First-principles data

formula & space group & system & theory & remark & result \\
\hline
Sn3GeO8 & C2/m & -1.5% uniaxial strain along [100] & rigid-ion Morse (force field) & - & strain energy 1.609 meV/atom; axial stress under uniaxial loading (tensile positive) -3.039 GPa \\
MgInAlO4 & R3m, #160 & uniaxially strained by +2.4% along [0001], zero transverse strain & SevenNet-l3i5 (machine-learned potential) & - & strain energy 4.957 meV/atom; axial stress under uniaxial loading (tensile positive) 5.661 GPa \\
ScLuO3 & P3m1, #156 & biaxially strained by +0.8% in the (0001) plane & SevenNet-l3i5+D3(BJ) (machine-learned potential) & - & strain energy 1.384 meV/atom; half-trace of the in-plane stress tensor (compression negative) 2.341 GPa \\
Mg3Zn2O5 & R-3m, #166 & uniaxially strained by +3% along [0001], zero transverse strain & SevenNet-l3i5 (machine-learned potential) & - & strain energy 7.702 meV/atom; axial stress under uniaxial loading (tensile positive) 8.366 GPa \\
Al5InAs3P3 & P1, #1 & uniaxially strained by +3.6% along [100], zero transverse strain & DFT (PBEsol) & - & strain energy 11.86 meV/atom; axial stress under uniaxial loading (tensile positive) 4.640 GPa \\
LiNbO3 & P2_1/c, #14 & [100] axis strained uniaxially by -0.75% & PET-OMAD-S (machine-learned potential) & - & strain energy 0.129 meV/atom; axial stress under uniaxial loading (tensile positive) -0.473 GPa \\
PbSi3C2Ge2 & Cmm2, #35 & [001] axis strained uniaxially by -3% & SevenNet-l3i5 (machine-learned potential) & doubtful: it relaxed to a cell whose proportions differ from the given one's by over 8% & strain energy 2.489 meV/atom; axial stress under uniaxial loading (tensile positive) -1.533 GPa \\
MnFe2Ni9 & P4/mmm, #123 & +1% biaxial strain parallel to (001), zero out-of-plane strain & MEAM (force field) & - & strain energy 2.758 meV/atom; half-trace of the in-plane stress tensor (compression negative) 3.835 GPa \\
NdRh3C & Pm-3m & +0.75% biaxial strain in the (001) plane & DFT (PBEsol) & - & strain energy 1.515 meV/atom; half-trace of the in-plane stress tensor (compression negative) 2.311 GPa \\
InGaPAs & P3m1 & -3% uniaxial strain along [0001] & PBE+D3(BJ) & - & strain energy 9.142 meV/atom; axial stress under uniaxial loading (tensile positive) -3.916 GPa \\
LiBaAs & P-6m2 & +2.4% biaxial strain in the (0001) plane, other dimensions held & SevenNet-l3i5 (machine-learned potential) & - & strain energy 7.688 meV/atom; half-trace of the in-plane stress tensor (compression negative) 1.732 GPa \\
Mg2ZnO3 & I4/mmm, #139 & +1.5% biaxial strain parallel to (001), zero out-of-plane strain & DFT-LDA & - & strain energy 5.085 meV/atom; half-trace of the in-plane stress tensor (compression negative) 5.562 GPa \\
CrMoN2 & P-3m1, #164 & biaxially strained by +1% in the (0001) plane & MACE-MPA-0 (machine-learned potential) & - & strain energy 3.742 meV/atom; half-trace of the in-plane stress tensor (compression negative) 6.275 GPa \\
Cs2SbCl6 & I4_1/amd, #141 & biaxially strained by -3% in the (100) plane & MACE-MPA-0 (machine-learned potential) & - & strain energy 2.888 meV/atom; half-trace of the in-plane stress tensor (compression negative) -0.447 GPa \\
FePtPdNi & Pmmm, #47 & biaxially strained by -2.4% in the (010) plane & PET-OMat-S (machine-learned potential) & - & strain energy 7.405 meV/atom; half-trace of the in-plane stress tensor (compression negative) -3.390 GPa \\
GeSc2Se2Te2 & I-4m2, #119 & uniaxially strained by +3% along [100], zero transverse strain & PET-OMAD-S (machine-learned potential) & - & strain energy 8.843 meV/atom; axial stress under uniaxial loading (tensile positive) 3.456 GPa \\
FeAl & Pm-3m, #221 & biaxially strained by +1.6% in the (001) plane & EAM (force field) & - & strain energy 1.682 meV/atom; half-trace of the in-plane stress tensor (compression negative) 1.185 GPa \\
TiNbMoSi6 & P2, #3 & biaxially strained by +2.4% in the (001) plane & PET-OMAD-S (machine-learned potential) & - & strain energy 18.19 meV/atom; half-trace of the in-plane stress tensor (compression negative) 8.471 GPa \\
Hf3NbO8 & I-42m, #121 & [001] axis strained uniaxially by -1.5% & DFT (PBEsol) & - & strain energy 2.398 meV/atom; axial stress under uniaxial loading (tensile positive) -5.020 GPa \\
CdHgTe2 & P3m1 & -2% uniaxial strain along [11-20] & PBEsol+D3 & - & strain energy 1.649 meV/atom; axial stress under uniaxial loading (tensile positive) -0.822 GPa \\
MgZn3O4 & Pm & +1.5% biaxial strain in the (010) plane, other dimensions held & rigid-ion Morse (force field) & - & strain energy 5.123 meV/atom; half-trace of the in-plane stress tensor (compression negative) 4.499 GPa \\
In3Al2P5 & I-4m2 & +1% biaxial strain in the (001) plane & PET-OMat-S (machine-learned potential) & - & strain energy 1.432 meV/atom; half-trace of the in-plane stress tensor (compression negative) 0.936 GPa \\
TaNbC2 & P-6m2, #187 & biaxially strained by +1.6% in the (0001) plane & SevenNet-l3i5 (machine-learned potential) & - & strain energy 9.868 meV/atom; half-trace of the in-plane stress tensor (compression negative) 7.117 GPa \\
Li2Pt7Pd7 & C2, #5 & biaxially strained by +1% in the (001) plane & PET-OMat-S (machine-learned potential) & - & strain energy 2.643 meV/atom; half-trace of the in-plane stress tensor (compression negative) 2.762 GPa \\
GeSiO4 & I-4, #82 & [100] axis strained uniaxially by -2% & MACE-MPA-0 (machine-learned potential) & - & strain energy 1.124 meV/atom; axial stress under uniaxial loading (tensile positive) -1.079 GPa \\
In5GaSb6 & Pm, #6 & uniaxially strained by +2.4% along [010], zero transverse strain & DFT (PBEsol) & doubtful & strain energy 4.359 meV/atom \\
wurtzite ZnS & - & [0001] axis strained uniaxially by +1% & PET-OMAD-S (machine-learned potential) & - & strain energy 0.744 meV/atom; axial stress under uniaxial loading (tensile positive) 1.250 GPa \\
Na2Zn2CSe & P4mm, #99 & [110] axis strained uniaxially by +3% & DFT (PBEsol) & - & strain energy 3.790 meV/atom; axial stress under uniaxial loading (tensile positive) 2.330 GPa \\
FeB-type TiSi & Pnma, #62 & biaxially strained by +2% in the (001) plane & PET-OMat-S (machine-learned potential) & - & strain energy 11.01 meV/atom; half-trace of the in-plane stress tensor (compression negative) 5.700 GPa \\
CoNiGeSi & P2_1/m, #11 & -4.5% biaxial strain parallel to (001), zero out-of-plane strain & SevenNet-0 (machine-learned potential) & - & strain energy 70.63 meV/atom; half-trace of the in-plane stress tensor (compression negative) -23.17 GPa \\
Ge2STe & Cm, #8 & [010] axis strained uniaxially by -1.5% & DFT (PBEsol) & - & strain energy 1.390 meV/atom; axial stress under uniaxial loading (tensile positive) -1.252 GPa \\
CdNi3O4 & C2/m & +2.25% shear strain between [100] and [001] & SevenNet-l3i5 (machine-learned potential) & - & strain energy 0.844 meV/atom; stress in shear 1.182 GPa \\